{"formula": "AgBaI3", "sg": "No. 12", "xc": "DFT-PBEsol", "remark": "without LO-TO splitting", "maximum zone-center phonon frequency (no LO-TO splitting) [1/cm]": 138}
{"formula": "LaAl3Ge2", "sg": "P63/mmc", "case": "neutral Al-on-La antisite, 48-atom cell, from the pure elements", "xc": "rev-vdW-DF2", "remark": "doubtful: it includes the strain energy of another functional's geometry", "formation energy E_f [eV]": 3.48}
{"formula": "IrRuTaMg", "sg": "No. 216", "case": "neutral iridium-on-ruthenium antisite defect (Ir_Ru), 32-atom supercell, elemental reference states", "xc": "DFT-PBEsol", "remark": "doubtful: it includes the strain energy of another functional's geometry", "formation energy E_f [eV]": -0.07}
{"formula": "W2Se3Te", "sg": "No. 6", "case": "ultrathin sheet, 1 ML", "xc": "HSE06+D3(BJ)", "remark": "doubtful", "EA [eV]": 5.03}
{"formula": "MgBaPH", "sg": "No. 156", "xc": "hybrid DFT (HSE06)", "calculated VBM–CBM gap [eV]": 2.61}
{"formula": "Sn2Si5CGe6", "sg": "No. 1", "case": "neutral interstitial copper (Cu_i), 28-atom supercell, elemental reference states", "xc": "r2SCAN+rVV10", "remark": "doubtful: it includes the strain energy of another functional's geometry", "formation energy E_f [eV]": 0.20}
{"formula": "Sn2Au2CuAg(110) slab", "sg": "No. 67", "case": "8.0 Å thick layer", "xc": "DFT (r2SCAN)", "surface formation energy [J m⁻²]": 0.64}
{"formula": "SiSn", "sg": "Pnnm", "xc": "DFT (r2SCAN)", "calculated smallest direct gap [eV]": 0.871}
{"formula": "ScTe", "sg": "No. 194", "case": "sulfur replacing tellurium (S_Te) (site 2 of 2), 25% S doping", "xc": "DFT (r2SCAN)", "remark": "doubtful: the average over energy may be far from the value at the Fermi level itself, and can even change the other way", "density of states N(E) averaged over approximately E_F ± 0.4 eV [states/eV per atom]": 0.684}
{"formula": "SnGe3(10-10) slab", "sg": "No. 148", "case": "9.0 Å thick layer", "xc": "DFT (r2SCAN)", "WF [eV]": 4.45}
{"formula": "AlNb4GeC2", "sg": "No. 187", "case": "neutral niobium vacancy (V_Nb) (site 2 of 2), 32 atoms/cell", "xc": "HSEsol", "density of states N(E) averaged over approximately E_F ± 0.4 eV [states/eV per atom]": 0.369}
{"formula": "Al4GaIn2P7", "sg": "No. 44", "case": "lead replacing indium (Pb_In), 1-in-4 replacement", "xc": "DFT-PBEsol", "remark": "doubtful", "total spin magnetic moment of the cell [Bohr magnetons]": 0.329, "maximum atom-resolved spin moment [Bohr magnetons]": 0.039}
{"formula": "Sn2Pb3S2Se3", "sg": "No. 160", "xc": "r2SCAN+rVV10+SOC", "remark": "doubtful: it includes the strain energy of another functional's geometry", "E_f [eV/atom]": -0.53}
{"formula": "Nb4Hf3C2N5", "sg": "No. 1", "case": "selenium replacing nitrogen (Se_N) (site 3 of 5), 1-in-10 replacement", "xc": "DFT (r2SCAN)", "a-axis length [Å]": 3.198, "b [Å]": 7.216, "cell length c [Å]": 8.004, "⟨d_NN⟩ (dopant site, 6-fold coordination) [Å]": 2.522, "change in cell volume per atom [%]": 5.081}
{"formula": "SbP3S6", "sg": "No. 26", "xc": "r2SCAN+D3(BJ)", "mean separation ⟨d⟩ between phosphorus and its 3 closest neighbors [Å]": 2.243}
{"formula": "BiNi2Hf2Sb", "sg": "No. 12", "xc": "rVV10", "remark": "doubtful: the average over energy may be far from the value at the Fermi level itself, and can even change the other way", "density of states N(E) averaged over approximately E_F ± 0.4 eV [states/eV per atom]": 0.634}
{"formula": "Nb2Sb12Te21", "sg": "P1", "case": "close pair", "xc": "hybrid DFT (HSE06)", "remark": "doubtful: it includes the strain energy of another functional's geometry", "energy change ΔE on forming the pair from isolated defects [eV]": 0.118}
{"formula": "Zn4Rh6SrBa", "sg": "No. 191", "xc": "hybrid DFT (HSE06)", "transverse sound velocity v_t of the polycrystalline aggregate [km/s]": 2.457, "Debye temperature from elastic constants [K]": 313.0}
{"formula": "Rh3CeB2", "sg": "No. 191", "case": "neutral cerium vacancy (V_Ce), 36-atom supercell, elemental reference states", "xc": "DFT-PBEsol", "formation energy E_f [eV]": 3.30}
{"formula": "Sn2Ga3Au8", "sg": "No. 12", "case": "silicon replacing gallium (Si_Ga) (8-fold site), 1-in-6 replacement", "xc": "hybrid DFT (HSE06)", "ΔE_sub [eV]": 0.82}
{"formula": "Co2CaSiP", "sg": "No. 107", "xc": "DFT-PBEsol", "density of states N(E) averaged over approximately E_F ± 0.2 eV [states/eV per atom]": 0.618, "Hill-averaged shear modulus G_H [GPa]": 91.50, "VRH Young's modulus [GPa]": 222.6, "elastic stiffness coefficient c11 [GPa]": 249.5, "elastic stiffness coefficient c12 [GPa]": 74.32, "elastic stiffness coefficient c13 [GPa]": 85.61}
{"formula": "AuCu2Pt2Ba", "sg": "No. 66", "xc": "DFT-PBEsol", "aggregate compressional wave velocity V_P [km/s]": 3.745, "transverse sound velocity v_t of the polycrystalline aggregate [km/s]": 1.849, "Debye temperature from elastic constants [K]": 234.4}
{"formula": "β-NaFeO2-type CdGeN2(010) slab", "case": "3.4 Å thick layer", "xc": "HSEsol+SOC", "ionization energy [eV]": 6.24}
{"formula": "Cu2BaP4(010) slab", "sg": "No. 70", "case": "10.0 Å thick layer", "xc": "r2SCAN+SOC", "density of states N(E) averaged over approximately E_F ± 0.2 eV [states/eV per atom]": 0.147}
{"formula": "GaCu2AuS4", "sg": "No. 121", "case": "neutral sulfur-on-gold antisite defect (S_Au), 32 atoms/cell", "xc": "DFT-PBEsol", "density of states N(E) averaged over approximately E_F ± 0.4 eV [states/eV per atom]": 0.550}
{"formula": "Mg3BN3", "sg": "P4/mmm", "case": "Ni substituting for B, 1 in 4", "xc": "TASK", "total spin magnetic moment of the cell [Bohr magnetons]": 3.008, "maximum atom-resolved spin moment [Bohr magnetons]": 1.138}
{"formula": "orthorhombic VBaS3", "xc": "AM05", "remark": "doubtful: it includes the strain energy of another functional's geometry", "E_f [eV/atom]": -1.48}
{"formula": "Al4Pd3PtCa2", "sg": "No. 115", "xc": "hybrid DFT (HSE06)", "density of states N(E) averaged over approximately E_F ± 0.4 eV [states/eV per atom]": 0.379}
{"formula": "PbSnSe2", "case": "neutral Pb-on-Se antisite (next to 3 Pb) in a sheet, 36-atom cell, from the pure elements", "xc": "r2SCAN+rVV10", "remark": "doubtful", "formation energy E_f [eV]": 1.77}
{"formula": "AuPd14Zr", "sg": "No. 123", "case": "neutral palladium vacancy (V_Pd) (site 3 of 5), 32-atom supercell, elemental reference states", "xc": "r2SCAN+rVV10", "formation energy E_f [eV]": 1.71}
{"formula": "Pt8Ru(110) slab", "sg": "No. 139", "case": "5.9 Å thick layer", "xc": "HISS", "density of states N(E) averaged over approximately E_F ± 0.2 eV [states/eV per atom]": 0.656}
{"formula": "InPt4Ni3", "sg": "No. 47", "xc": "OFR2", "magnetization M [μB per atom]": 0.38}